Calculated properties

C_i near the a-Al2O3/a-InGa3Zn2O8 interface, 0.8 Å into the amorphous InGa3Zn2O8 from interface 2, bonded to 1 Ga + 2 O at charge +2, bonded to 1 Ga + 1 In + 1 O at charge 0 by r²SCAN (remark: one site in one model; one charge is only metastable; the glass itself may hold the carrier; the same calculation in HSE06 missed its lab check) → defect level (+1/0) above E_V of a-InGa3Zn2O8 2.06 eV